Crystal; System; Theory; Remark; ΔΔE_ads vs. clean surface (positive = weaker binding) [eV]
SiH3SiH2 adsorbed on Ru(0001) precovered with 11.8 Si per nm²; 1.02 nm² cell; rev-vdW-DF2; "this method missed its lab check on clean surfaces; the surface itself rearranges; the layer rearranges into a lower form than its reference; an adsorbate has partly split; an adsorbed state may be short-lived"; 3.48
Mo(N(CH3)2)4 adsorbed on Mo(110) precovered with 11.4 H per nm²; 1.75 nm² cell; optB88-vdW//rev-vdW-DF2; "the same calculation in rev-vdW-DF2 missed its lab check on clean surfaces; an adsorbed state may be short-lived"; 1.03